Computed values

Compound; Symmetry; System; Method; Remark; Result
Ge7C; No. 6; Ga_Ge defect (site 3 of 7), 1 in 28; r2SCAN; -; substitution energy -0.11 eV
Y5AgIn4; No. 123; -; r2SCAN; -; "lattice constant a 3.600 Å; lattice constant c 20.04 Å"
(311)-oriented silicon-I surface; -; 13.1 Å film, hydrogen-capped; HISS; -; electron affinity 3.50 eV
Y4SiPTe2; P2/m; neutral C interstitial, 32-atom cell; r2SCAN; -; largest shift of a host atom 0.285 Å
Zr2N2Te; No. 194; As_Te defect, 1 in 6; r2SCAN; -; density of states within about 0.4 eV of the Fermi level 0.108 states/eV per atom
InSe3; P1; sheet, 2 layers; r²SCAN+D3(BJ); doubtful; ionization potential 5.01 eV
Nb4Rh4As3P; Pm; -; r2SCAN; -; bulk modulus 219 GPa
C3N; No. 65; -; HSE06+D3(BJ); -; calculated gap between filled and empty levels 0.161 eV
MgZnTe2; Pnma; neutral Zn vacancy, 32-atom cell, from the pure elements; PBEsol; doubtful; formation energy 2.46 eV
mercuric selenide (HgSe); -; neutral V_Se defect in a sheet, 32-atom cell, Hg-rich; PBEsol; -; formation energy 0.73 eV
W3MoSSe7; No. 6; neutral V_Se defect (site 3 of 7), 24-atom cell; DD-PBE0; -; "calculated widest gap near the Fermi level 1.022 eV; calculated gap between filled and empty levels 1.022 eV"
laitakarite (Bi4Se3); -; Si_Bi defect (3-fold site), 1 in 16; rVV10; -; substitution energy 1.25 eV
(11-20)-oriented CsRbPtC2 surface; No. 156; 11.0 Å film; MS2; -; electron affinity 0.97 eV
Nb2Se; No. 129; -; r2SCAN; -; density of states within about 0.2 eV of the Fermi level 0.581 states/eV per atom
(010)-oriented Mn2HfWO8 surface; No. 65; 10.5 Å film; PBEsol; not the ground state; electron affinity 5.63 eV
BaPdAgSb2; No. 129; neutral V_Ba defect, 30-atom cell; r2SCAN; -; density of states within about 0.4 eV of the Fermi level 0.410 states/eV per atom